[rev-vdW-DF2] lead zinc sulfide PbZnS2 [P-6m2, hexagonal]: hole effective mass mh* harmonically averaged over directions = 1.330 mₑ
[GGA-PBEsol] Pb2Mg2S3Se [P3m1, trigonal]: ρ = 4.615 g cm⁻³, average nearest-neighbour interatomic distance = 2.594 Å, unit-cell edge length a = 4.196 Å, unit cell dimension c = 15.06 Å, mean distance d_avg of the 4 nearest atoms from the Mg site = 2.507 Å
[SevenNet-0 (machine-learned potential)] erbium tantalum carbide ErTaC2 [R-3m, rhombohedral]: lowest zone-center optical phonon frequency (negative if imaginary) = 102.2 cm⁻¹
[GGA-PBEsol] Cd4SeTe3 [P3m1, trigonal], ε_biax = -2% in the (0001) plane (remark: doubtful: the gap is so narrow that the bands may be inverted): hole effective mass mh* harmonically averaged over directions = 0.118 mₑ